First-principles data

When tetragonal Pt₂AgGa₂ [P4/mbm] is calculated with DFT (r2SCAN), the ΔHf is -0.5 eV atom⁻¹. We ran DFT (r2SCAN) on tetragonal LaFe₉Ge₄ [I4/mcm] and found that its ΔHf is -0.2 eV atom⁻¹. We ran DFT (r2SCAN) on CuInZrS3 [P21/m] and found that its ΔHf is -1.1 eV atom⁻¹. We ran r2SCAN+rVV10 on tetragonal Mg₂AuInSe₄ [I-42m] and found that its ΔHf is -0.9 eV atom⁻¹. When triclinic CsNp₃O₉ [P-1] is calculated with r2SCAN+U, the ΔHf is -2.9 eV atom⁻¹. We ran r2SCAN+rVV10 on rhombohedral La₂Co₂Si [R-3m] and found that its ΔHf is -0.3 eV atom⁻¹. We ran r2SCAN+rVV10 on C7H7BrN2O [P21] and found that its ΔHf is -0.2 eV atom⁻¹. When orthorhombic Ti₆Nb₅Pt [Immm] is calculated with DFT (r2SCAN), the ΔHf is -0.1 eV atom⁻¹.